Simulation summary

low-density amorphous InGaZnO4 (5.53 g/cm³), O atom (neighbours Ga at 1.88 Å (which has 4 O), In at 2.12 Å (5 O), In at 2.18 Å (5 O); 2.89 Å from the defect) at an O vacancy (charge +2; the missing O was bonded to 3 In; nearest metals In at 2.3 Å, In at 2.4 Å, In at 3.0 Å, Ga at 3.5 Å and In at 3.6 Å), broadened by 1 eV, energy scale aligned to the experimental peak of ZnO by LAK with a full core hole on r2SCAN geometries (remark: not checked against measurements; a learned potential made the glass; includes a lasting rearrangement of the glass) → absolute height of the 1st of 2 peaks in the oxygen K-edge absorption spectrum 0.89 Mb, O K-edge XAS peak cross-section (peak 2 of 2) 0.67 Mb